DFT results

We ran DFT (LDA) on MnCu3Al6 in P3m1, No. 156 and found that its average DOS within approximately ±0.4 eV of the Fermi level is 0.384 states/eV per atom, its spin polarization ratio near the Fermi energy is -33.28 % and its largest atomic spin magnetic moment is 1.213 μ_B.

We ran DFT-HSE06 on neutral nitrogen at an interstitial site (N_{i}) in Y6PSe3S2 in C2/m, No. 12 (36 atoms/cell) and found that its average DOS within approximately ±0.4 eV of the Fermi level is 0.271 states/eV per atom.

When a neutral Mn vacancy (site 2 of 2) in Mn2FeCo in I-4m2 (32-atom cell) is calculated with DFT-PBEsol (remark: doubtful), the average DOS within approximately ±0.4 eV of the Fermi level is 1.192 states/eV per atom, the spin polarization ratio near the Fermi energy is 7.29 %, the total magnetization of the cell is 7.769 μ_B and the largest atomic spin magnetic moment is 1.813 μ_B.

When Cu3Sn in P63/mmc, No. 194 is calculated with r2SCAN+SOC, the average DOS within approximately ±0.4 eV of the Fermi level is 0.250 states/eV per atom.

We ran DFT-HSE06 on arsenic at the nitrogen position (As_{N}) (site 2 of 2) in Nb2CN in P-6m2, No. 187 (1 in every 12 substituted) and found that its average DOS within approximately ±0.4 eV of the Fermi level is 0.400 states/eV per atom.

We ran optB88-vdW on chlorine at the phosphorus position (Cl_{P}) in TaCo2P2 in P-3m1, No. 164 (1 in every 12 substituted) and found that its average DOS within approximately ±0.4 eV of the Fermi level is 0.620 states/eV per atom.

When neutral nitrogen at an interstitial site (N_{i}) in UPd5Al2 in Fmmm, No. 69 (32 atoms/cell) is calculated with DFT-r2SCAN, the average DOS within approximately ±0.4 eV of the Fermi level is 0.550 states/eV per atom, the spin polarization ratio near the Fermi energy is 43.97 %, the total magnetization of the cell is 9.514 μ_B and the largest atomic spin magnetic moment is 2.220 μ_B.

When Pt3NiCuAl3 in R3 is calculated with DFT-PBEsol, the average DOS within approximately ±0.4 eV of the Fermi level is 0.426 states/eV per atom.